formula; symmetry; system; method; remark; result
m-ZrO2; -; Co_Zr, energetically preferred configuration in each charge state; hybrid DFT (HSE06); "the supercell may bias an open shell's anisotropy; not checked against measurements"; "strain derivative of the formation energy in charge state 0 under tensile biaxial strain in the (001) plane 95 meV/%; dE_f/dε (uniaxial stress ∥ [100], tensile ε > 0, q = 0) 7 meV/%"
HfZrO4; Pc, #7; Al_Hf-N_O, ordered alloy, lowest-energy configuration for each charge state; hybrid DFT (HSE06); "the supercell may bias an open shell's anisotropy; not checked against measurements"; "sensitivity of the defect formation energy to biaxial tensile strain in the (001) plane, charge state +1, electron chemical potential at the VBM -15 meV/%; strain sensitivity of the charged-state formation energy at the VBM, q = +1, uniaxial tensile stress along [100], signed per unit tensile strain -4 meV/%"
monoclinic HfO2; P21/c, #14; Mo_Hf, energetically preferred configuration in each charge state; hybrid DFT (HSE06); "the supercell may bias an open shell's anisotropy; not checked against measurements"; "sensitivity of the defect formation energy to biaxial tensile strain in the (001) plane, charge state -1, electron chemical potential at the VBM -32 meV/%; strain sensitivity of the charged-state formation energy at the VBM, q = -1, uniaxial tensile stress along [100], signed per unit tensile strain -61 meV/%"
β-Si3N4; -; Mg_Si-O_N, energetically preferred configuration in each charge state; DD-r²SCAN; "the supercell may bias an open shell's anisotropy; not checked against measurements"; "sensitivity of the defect formation energy to biaxial tensile strain in the (001) plane, charge state +1, electron chemical potential at the VBM -244 meV/%; lowest slope of formation energy vs. tensile strain among defect orientations, uniaxial stress along [100], charge +1, Fermi level at the valence band maximum -131 meV/%; maximum strain derivative of the defect formation energy over orientations, uniaxial tension along [100], charge state +1, Fermi level at the VBM -38 meV/%"